Simulation summary

compound & space group & case & method & remark & result \\
\hline
intermetallic HfRhCoGa & F-43m, no. 216 & +2.4% shear strain between [110] and [001] & DFT (r2SCAN) & - & density of states within about 0.2 eV of the Fermi level 0.280 states/eV per atom; mean Fermi velocity 4.971 10⁵ m/s; spin polarisation near the Fermi level 89.89 %; largest spin moment on one atom 1.186 μB \\
HfFeBC & P4/nmm, no. 129 & +3% biaxial strain in the (001) plane & DFT (PBEsol) & not the ground state & energy relative to the unstrained cell 28.93 meV/atom; mean in-plane stress, positive in tension 13.91 GPa \\
Cs$_3$SO$_4$H & P-43m, no. 215 & -1% uniaxial strain along [111] & DD-PBE0 & - & calculated band gap 5.5 eV \\
C$_7$H$_6$N$_2$ & P2$_1$, no. 4 & at 2 GPa & SCAN+rVV10 & - & hole mass (harmonic mean over directions) 4.914 m_e \\